{"compound": "monoclinic AuNb4P2S20", "space_group": "C2/c", "method": "hybrid DFT (HSE06)", "sizes of the largest moments within atomic spheres (Nb) [μB]": 0.26}
{"compound": "K3AgCu2Br8", "space_group": "P-3m1", "method": "hybrid DFT (HSE06)", "sizes of the largest moments within atomic spheres (Cu) [μB]": 0.55}
{"compound": "hexagonal Cs2InF6", "space_group": "P6_3mc", "method": "hybrid DFT (HSE06)", "sizes of the largest moments within atomic spheres (F) [μB]": 0.20}
{"compound": "monoclinic La3Fe2O10", "space_group": "C2/m", "method": "hybrid DFT (HSE06)", "sizes of the largest moments within atomic spheres (Fe) [μB]": 2.65, "sizes of the largest moments within atomic spheres (O) [μB]": 0.56}
{"compound": "monoclinic Ca2MnScO6", "space_group": "P2_1/c", "method": "hybrid DFT (HSE06)", "sizes of the largest moments within atomic spheres (Mn) [μB]": 2.68, "sizes of the largest moments within atomic spheres (O) [μB]": 0.53}
{"compound": "tetragonal GdYCr2O8", "space_group": "I-4m2", "method": "hybrid DFT (HSE06)", "sizes of the largest moments within atomic spheres (Gd) [μB]": 6.89, "sizes of the largest moments within atomic spheres (Cr) [μB]": 0.80}
{"compound": "KMnH2Cl8", "space_group": "P-1", "method": "hybrid DFT (HSE06)", "sizes of the largest moments within atomic spheres (Mn) [μB]": 3.12, "sizes of the largest moments within atomic spheres (Cl) [μB]": 0.41}
{"compound": "cubic K2LiCdF6", "space_group": "Fm-3m", "method": "hybrid DFT (HSE06)", "sizes of the largest moments within atomic spheres (Cd) [μB]": 0.22, "sizes of the largest moments within atomic spheres (F) [μB]": 0.14}
{"compound": "trigonal K3AgZn2F9", "space_group": "P-3m1", "method": "hybrid DFT (HSE06)", "sizes of the largest moments within atomic spheres (Ag) [μB]": 0.66}
{"compound": "monoclinic CoP2O7", "space_group": "P2_1", "method": "hybrid DFT (HSE06)", "sizes of the largest moments within atomic spheres (Co) [μB]": 0.95}
{"compound": "Na4NiCo3O8", "space_group": "R-3m", "method": "hybrid DFT (HSE06)", "sizes of the largest moments within atomic spheres (Ni) [μB]": 0.97}
{"compound": "Cs2Y7CBr18", "space_group": "R-3", "method": "hybrid DFT (HSE06)", "sizes of the largest moments within atomic spheres (Y) [μB]": 0.10}
{"compound": "monoclinic NaNi(SO4)2", "space_group": "C2/m", "method": "hybrid DFT (HSE06)", "sizes of the largest moments within atomic spheres (Ni) [μB]": 2.20, "sizes of the largest moments within atomic spheres (O) [μB]": 0.12}
{"compound": "trigonal KAgInBr6", "space_group": "P312", "method": "hybrid DFT (HSE06)", "sizes of the largest moments within atomic spheres (Ag) [μB]": 0.31, "sizes of the largest moments within atomic spheres (Br) [μB]": 0.19}
{"compound": "MgPtNbO6", "space_group": "P42nm", "method": "hybrid DFT (HSE06)", "sizes of the largest moments within atomic spheres (Pt) [μB]": 0.36, "sizes of the largest moments within atomic spheres (O) [μB]": 0.14}
{"compound": "NaCoCl4", "space_group": "P-1", "method": "hybrid DFT (HSE06)", "sizes of the largest moments within atomic spheres (Co) [μB]": 3.02, "sizes of the largest moments within atomic spheres (Cl) [μB]": 0.18}
{"compound": "triclinic RbBaFe2Br8", "space_group": "P-1", "method": "hybrid DFT (HSE06)", "sizes of the largest moments within atomic spheres (Fe) [μB]": 4.02, "sizes of the largest moments within atomic spheres (Br) [μB]": 0.18}
{"compound": "trigonal BaInTeO6", "space_group": "P312", "method": "hybrid DFT (HSE06)", "sizes of the largest moments within atomic spheres (O) [μB]": 0.29}
{"compound": "cubic K2PaWO6", "space_group": "Fm-3m", "method": "hybrid DFT (HSE06)", "sizes of the largest moments within atomic spheres (W) [μB]": 0.49, "sizes of the largest moments within atomic spheres (Pa) [μB]": 0.10}
{"compound": "Ba2NbO4", "space_group": "P21/c", "method": "hybrid DFT (HSE06)", "sizes of the largest moments within atomic spheres (Nb) [μB]": 0.15}
{"compound": "KMn8O16", "space_group": "P-1", "method": "hybrid DFT (HSE06)", "sizes of the largest moments within atomic spheres (Mn) [μB]": 3.30}
{"compound": "monoclinic Cs2Ce2ScS6", "space_group": "C2/m", "method": "hybrid DFT (HSE06)", "sizes of the largest moments within atomic spheres (Ce) [μB]": 0.99}
{"compound": "NiCrCl6", "space_group": "P-31m", "method": "hybrid DFT (HSE06)", "sizes of the largest moments within atomic spheres (Cr) [μB]": 2.81, "sizes of the largest moments within atomic spheres (Ni) [μB]": 1.26}
{"compound": "triclinic MnOF2", "space_group": "P-1", "method": "hybrid DFT (HSE06)", "sizes of the largest moments within atomic spheres (Mn) [μB]": 4.28, "sizes of the largest moments within atomic spheres (O) [μB]": 0.56}